| crystal | space group | theory | mean altermagnetic spin-splitting energy calculated with the HSE06 hybrid functional [eV] |
|---|---|---|---|
| Li₂CrO₃ | Fddd | HSE | 0.058 |
| BaV₂OTe₂ | P4/mmm | HSE | 0.365 |
| V₃As₂O₉ | P2₁ | a test of r2SCAN+U's magnetic order (no splitting calculated) | 0.000 |
| alpha-Mn₂SiO₄ | - | HSE | 0.021 |